Formula; Space group; Functional; Result
tetragonal Ni2Pt3Ag; P4/mmm; r2SCAN; "imaginary dielectric function ε2 (interband only) at 3 eV 11; imaginary dielectric function ε2 (interband only) at 5 eV 4.9"
orthorhombic Tl3PaSe4; Cmmm; r2SCAN+rVV10; "average Bader volume per Tl atom 31.4 Å³; average Bader volume per Pa atom 20.8 Å³; average Bader volume per Se atom 32.9 Å³"